Simulation summary

According to HSE06 hybrid DFT, TiNa$_2$N$_2$ (I$\bar{4}$2d, #122) has a net magnetization of 0.0 Bohr magnetons per atom.
According to r2SCAN meta-GGA, MnPbO$_3$ (Pnnm, #58) has a net magnetization of 0.0 Bohr magnetons per atom.
According to DFT (PBEsol), Ca$_2$BN$_2$Cl (R$\bar{3}$m, #166) has a ρ$_{calc}$ of 2.49 g/cm^3. Experimentally, Ca2BN2Cl (orthorhombic) has a density of 2.523 g/cm³ (from X-ray cell).
At the r2SCAN meta-GGA level, CuYTe$_2$ (P3m1, #156) shows a formation energy of -1.1 eV/atom.
According to derived from the filling of voids (a learned potential's choice of filling), ZnNi2Co2O8 (Imm2) (element: Li) has a Li insertion capacity of 62 mAh/g.
According to r2SCANh, double perovskite CrAgCs$_2$Br$_6$ has a band gap calculated with the r2SCANh hybrid functional of 2.14 eV and a minimum direct gap minus fundamental gap from r2SCANh of 0.00 eV.
According to r2SCAN+D3, Si$_2$IBr$_4$ (P$\bar{1}$, #2) has an average volume per atom of 36 A^3/atom.
At the HSE06 hybrid DFT level, Mo$_3$WCs$_8$O$_{16}$ (Pm, #6) shows a calculated energy gap of 6.3 eV.
According to DFT (PBE), HoCsSe$_2$ (P6$_3$/mmc, #194) has a formation energy of -1.7 eV/atom.
At the DFT (PBE) level, MnVB (P$\bar{6}$2m, #189) shows a net magnetization of 0.0 Bohr magnetons per atom.
According to r2SCAN meta-GGA, CaSnN2 (I41/amd) (no spin) has a formation energy of -0.5 eV/atom.
According to r2SCAN meta-GGA, Cr$_2$Mn$_2$CuO$_8$ (C2/m, #12) has a maximum on-site magnetic moment of 2.55 Bohr magnetons, a magnetic polarization J of 0.00 T and an E(lowest non-FM order) − E(FM) of -19 meV per magnetic atom.